formula	space group	case	theory	remark	result	measured
AgInZrTe₃	P1̄, #2	As_Te defect (3-fold site), 1 in 18	PBEsol	-	a 4.061 angstrom; b lattice parameter 8.633 angstrom; unit-cell edge length c 9.894 angstrom; ⟨d_NN⟩ (dopant site, 3-fold coordination) 2.641 angstrom; change in average atomic volume -1.553 %	-
Ru3Pt2Ni	Cm	(010) surface, 4.1 Å film	r2SCAN	doubtful	vacuum work function 4.79 eV	-
(111) MnIr₃ surface	Pm3̄m, #221	4.4 Å film	HSE06	-	vacuum work function 4.87 eV	-
Ti₅MoSi₂	P4̄m2, #115	-	r2SCAN	-	formation energy per atom -0.47 eV atom⁻¹	-
La₂Co₃Ir₃Rh₄	Imm2, #44	-	PBEsol	-	net spin moment 0.36 μB per atom	-
ordered In₀.₅Al₀.₅O	R3̄m, #166	neutral Oᵢ defect, 28-atom cell, from the pure elements	SevenNet-0 (machine-learned potential)	-	formation enthalpy -1.80 eV	-
SrHOBr	P6₃mc, #186	-	r2SCAN	-	CBM effective mass 0.36 m₀	-
Fe3Al	Immm	-	HSE06	doubtful: it relaxed to a cell whose proportions differ from the given one's by over 8%	calculated energy band gap 0.00 eV	Fe3Al (Fm-3m): band gap = 0 eV (metallic, no gap)
ScPS4	P-1	-	HSE06+D3	-	calculated energy band gap 2.87 eV	-
In₂GaAl₄P₇	Cm, #8	Ge_Al defect (site 4 of 4), 1 in 8	SCAN+rVV10	-	calculated largest gap near E_F 1.376 eV; calculated energy of the lowest unoccupied state relative to the highest occupied state 0.000 eV	-
(101̄0) Zr₃PtPd₂Al₃ surface	P6̄2m, #189	6.0 Å film	HSE06	-	calculated energy band gap 0.00 eV	-
Ra₂FeTaO₆	Fm3̄m, #225	neutral V_O defect, 40-atom cell	r2SCAN	not the ground state	calculated largest gap near E_F 0.258 eV; calculated energy of the lowest unoccupied state relative to the highest occupied state 0.000 eV	-
Y₆UO₁₂	R3̄, #148	N_O defect (4-fold site), 1 in 24	HSE06	doubtful	calculated largest gap near E_F 2.563 eV	-
TaSi2	P3212	Cu substituting for Ta, 1 in 9	LDA	-	N(E) within ~0.4 eV of E_F 0.292 states/eV per atom	-
V4Ru4Ir5	I4/m	(100) surface, 4.8 Å film	r2SCAN	-	vacuum work function 4.56 eV	-
CaYCuSTe2	Cmcm	Cl substituting for Te, 1 in 12	PBEsol	-	calculated largest gap near E_F 0.309 eV; calculated energy of the lowest unoccupied state relative to the highest occupied state 0.000 eV	-